Simulation summary

formula	space group	system	theory	average volume per atom [A^3/atom]
orthorhombic Sc3Ni2GeSi2	Cmcm, no. 63	-	DFT (PBE)	16
monoclinic InCu7O4	C2/m, no. 12	ε_biax = +3.6% in the (001) plane	optB88-vdW	15